DFT results

Calculations on AlGaIn6N6As2 in Cm, No. 8 with r²SCAN yield an E_f of -0.18 eV per atom.

Calculations on Ti6Tl2O in Fm-3m with vdW-DF-cx (remark: doubtful: it includes the strain energy of another functional's geometry) yield an E_f of -0.71 eV per atom.

Calculations on LiBiO2 in P21/m, No. 11 with rev-vdW-DF2 yield an E_f of -1.63 eV per atom.

Calculations on La2AsSb in Fd-3m with HSE06 (remark: doubtful: it includes the strain energy of another functional's geometry) yield an E_f of -1.66 eV per atom.

Calculations on In4NPBi2 in P3m1, No. 156 with PET-MAD-S 1.6 (machine-learned potential) yield an E_f of 0.10 eV per atom.

Calculations on La2OsRhSi4 in Amm2, No. 38 with SevenNet-0 (machine-learned potential) yield an E_f of -0.85 eV per atom.

With GGA-PBEsol, we obtain for Co7Cu in Imm2, No. 44 an E_f of 0.05 eV per atom.

Calculations on Hf5Te4 in I4/m with HSE06 yield an E_f of -0.75 eV per atom.

With SCAN, we obtain for Sn5Ge10Pb in P3m1 (remark: doubtful: it includes the strain energy of another functional's geometry) an E_f of 0.11 eV per atom.

With SCAN+rVV10, we obtain for VSn2PtS8 in P2/m, No. 10 (remark: doubtful: it includes the strain energy of another functional's geometry) an E_f of -0.60 eV per atom.

With r²SCAN, we obtain for BaCa3Se4 in I4/mmm, No. 139 an E_f of -2.26 eV per atom.

Calculations on NiCuAl in Imma, No. 74 with GGA-PBEsol yield an E_f of -0.23 eV per atom.

Calculations on PbSn2ZnS4 in Pmm2, No. 25 with r²SCAN yield an E_f of -0.48 eV per atom.

Calculations on Pb3CaO4 in Cmmm, No. 65 with MACE-MPA-0 (machine-learned potential) yield an E_f of -1.55 eV per atom.

With GGA-PBEsol, we obtain for Ba4CuAuSb2 in P4/mmm an E_f of -0.72 eV per atom.

Calculations on Nb2MnIr2NiAl2 in P-4m2, No. 115 with RPA@r2SCAN (remark: doubtful: it includes the strain energy of another functional's geometry) yield an E_f of -0.56 eV per atom.